HISS gives an O vacancy near the o-HfO2(100)/a-SiO2 interface (interface 2, depth 4.6 Å into a-SiO2, 2 silicon neighbors) (remark: one site in one model; not converged with the cell's size; the same calculation in HSE06 missed its lab check) a (+2/0) charge transition level above the VBM of orthorhombic HfO2 of 2.80 eV.
r2SCAN gives an O vacancy near the o-HfO2(100)/a-Al2O3 interface (site bonded to 1 Al and 2 Hf, 0.1 Å on the orthorhombic HfO2 side of interface 2) (remark: one site in one model; the same calculation in HSE06 missed its lab check) a (+2/0) charge transition level above the VBM of orthorhombic HfO2 of 3.46 eV.